With r2SCAN+D3(BJ), we obtain for neutral interstitial Be (Be(i)) in alpha-BeCl2 (supercell size: 30 atoms, chemical potential limit: Be-rich) a ΔEf of 2.90 eV.

Calculations on a neutral Ti vacancy (site 2 of 2) in HfZrTi2O8 in I-4 (24-atom cell, from the pure elements) with r2SCAN (remark: doubtful: it includes the strain energy of another functional's geometry) yield a ΔEf of 15.59 eV.

Calculations on neutral H in an interstitial position (H(i)) in ordered Ta0.25Nb0.75N in P-6m2 (24-atom supercell, elemental reference states) with PET-OMat-S (machine-learned potential) yield a ΔEf of 1.25 eV.

With r2SCAN, we obtain for a neutral N vacancy (VN) in TaW2N3 in R32 (24-atom supercell, elemental reference states) a ΔEf of 1.01 eV.

With MACE-MPA-0 (machine-learned potential), we obtain for a neutral As vacancy (VAs) (next to 2 Al and 2 In) in InGaAlAs3 in Imm2 (30-atom supercell, elemental reference states) a ΔEf of 2.31 eV.

Calculations on neutral interstitial Ir (Ir(i)) in pyrochlore Ir2Pb2O7 (44-atom supercell, elemental reference states) with PBEsol yield a ΔEf of 5.90 eV.

Calculations on a neutral Mg vacancy (VMg) (site 1 of 2) in Mg2Hg in Pnma (supercell size: 24 atoms, chemical potential limit: Mg-rich) with PBEsol yield a ΔEf of 0.76 eV.

Calculations on a neutral Si-on-Ta antisite in TaSiAs in P4/nmm (24-atom cell, from the pure elements) with optB88-vdW (remark: doubtful: it includes the strain energy of another functional's geometry) yield a ΔEf of 4.36 eV.

With PBEsol, we obtain for a neutral In antisite on the Ga site (InGa) in ordered In1.5Ga0.5O3 in R3 (40-atom supercell, elemental reference states) a ΔEf of 0.82 eV.

Calculations on neutral Li in an interstitial position (Li(i)) in CuAu-ordered In0.5Ga0.5Sb in P-4m2 (32-atom supercell, elemental reference states) with PBE (remark: doubtful: it includes the strain energy of another functional's geometry) yield a ΔEf of -0.29 eV.

Calculations on a neutral Ni vacancy (VNi) in Ni2In3 in P-3m1 (supercell size: 30 atoms, chemical potential limit: Ni-rich) with PET-OMat-S (machine-learned potential) yield a ΔEf of 0.62 eV.

Calculations on a neutral Hf vacancy (VHf) in rutile HfO2 (supercell size: 24 atoms, chemical potential limit: O-rich) with PBEsol (remark: doubtful) yield a ΔEf of 6.79 eV.

Calculations on a neutral N vacancy (next to 3 Al) in Al3V3N8 in P-6 (28-atom cell, from the pure elements) with PBE (remark: doubtful: it includes the strain energy of another functional's geometry) yield a ΔEf of 2.33 eV.

Calculations on a neutral Ga interstitial in InGa4N5 in I-4 (30-atom cell, from the pure elements) with LDA (remark: doubtful: it includes the strain energy of another functional's geometry) yield a ΔEf of 7.03 eV.

With RPBE, we obtain for a neutral O vacancy (VO) (next to 1 Hf and 2 Zr) in ordered Hf0.5Zr0.5O2 in Cmmm (24-atom supercell, elemental reference states) (remark: doubtful: it includes the strain energy of another functional's geometry) a ΔEf of 6.46 eV.

Calculations on a neutral As vacancy (VAs) in Ga4P2SbAs in I-4 (40-atom supercell, elemental reference states) with PBEsol yield a ΔEf of 3.24 eV.

Calculations on a neutral Pt vacancy (VPt) (11-fold site) in Ti3Pt2Pd3Si8 in Pm (32-atom supercell, elemental reference states) with PET-MAD-S 1.6 (machine-learned potential) yield a ΔEf of 2.37 eV.

Calculations on a neutral Si interstitial in Ga2SiO5 in Pnma (32-atom cell, from the pure elements) with SevenNet-l3i5 (machine-learned potential) yield a ΔEf of 3.81 eV.

Calculations on neutral interstitial N (N(i)) in BN in P-6m2 (supercell size: 36 atoms, chemical potential limit: N-rich) with PBE (remark: doubtful: it includes the strain energy of another functional's geometry) yield a ΔEf of 5.29 eV.

Calculations on a neutral Ge vacancy (site 3 of 3) in Ge3Si7 in R3m (30-atom cell, Si-rich) with PBE yield a ΔEf of 3.48 eV.

Calculations on neutral interstitial S (S(i)) in ordered AlSe0.5S0.5 in P-6m2 (72-atom supercell, elemental reference states) with PBE+D3(BJ) yield a ΔEf of -1.21 eV.

Calculations on a neutral Pt vacancy in PtSeTe in P3m1 (27-atom cell, from the pure elements) with MACE-MPA-0 (machine-learned potential) (remark: doubtful: it relaxed to a cell whose proportions differ from the given one's by over 8%) yield a ΔEf of 2.03 eV.

With LDA, we obtain for neutral interstitial W (W(i)) in WMoSe2Te2 in P3m1 (24-atom supercell at +2.25% equibiaxial strain parallel to (0001), pure elements as reservoirs) (remark: doubtful: it includes the strain energy of another functional's geometry) a ΔEf of 3.70 eV.

Calculations on a neutral Hf vacancy (VHf) in Ti2HfCN2 in P-3m1 (24-atom supercell, elemental reference states) with PET-MAD-S 1.6 (machine-learned potential) yield a ΔEf of 3.56 eV.